- Al(CH3)2Cl(a) → Al(CH3)Cl(a) + CH3(a), RhAl(110), Al/Rh termination: r2SCAN+rVV10//rev-vdW-DF2 (remark: the same calculation in rev-vdW-DF2 missed its lab check) activation energy (Ea) relative to the adsorbed reactant state 0.02 eV, energy of the activated complex relative to the reactant in the gas phase -1.84 eV
- chlorine transfer from adsorbed SiCl3 to the Si-terminated (10-11) surface of hexagonal MoSi2 to form adsorbed SiCl2: r2SCAN+rVV10//rev-vdW-DF2 (remark: the same calculation in rev-vdW-DF2 missed its lab check; the saddle is mainly another motion than the bond's breaking) activation energy (Ea) relative to the adsorbed reactant state 0.32 eV